Q: What does r2SCAN+rVV10 give for an N atom (in C4H14HfN3; bonded to 2 H and Hf; accepting an H bond from N) of the adsorbed product of the step N-Hf(NMe2)3* + NH3 → N-Hf(NH2)(NMe2)2* + HNMe2 (earlier: Hf(NMe2)4 binds at N-H and loses NMe2 as HNMe2) on β-Si3N4(0001) surface with 6.0 NH2 and 6.0 NH groups per nm² (adsorbate coverage of 0.67 per nm²) (remark: the product may have lower forms)?
A: The bond length N-H is 1.01 Å, the bond length N-Hf is 2.11 Å, the hydrogen-bond length from H to its acceptor (accepted from N) is 2.08 Å and the height above the adsorbate-free surface's top heavy atom is 2.2 Å.